Calculated properties

When Sc3PdPtIn3 (space group P-6) is calculated with r2SCAN, the number of 5s electrons per indium atom in filled states is 1.2, the band center ε_5s − E$_{F}$ of occupied In states is -5.85 eV, the number of 5p electrons per indium atom in filled states is 2.4 and the band center ε_5p − E$_{F}$ of occupied In states is -2.74 eV.